## Zn11Ni2 (I-43m)
rev-vdW-DF2 results
shortest Ni-Zn distance: 2.536 Å
shortest Zn-Zn distance: 2.568 Å